Computed values

r2SCAN on HSE06 geometries run on α-quartz SiO2 [P3221], Ga on Si's site next to interstitial Na, charge +1, spin 1/2, about C1 symmetry, nucleus: O with 1 Si at 1.60 Å and 1 Ga at 1.78 Å, 2.73 Å from the atom with the most spin (remark: HSE06, which gave the structure, may spread the hole too far; in a test radical the isotropic part was over 25% off the all-electron value) finished: a_iso(¹⁷O) = -13.1 MHz, ¹⁷O anisotropic hfi parameter (A∥ − a)/2 = -21.6 MHz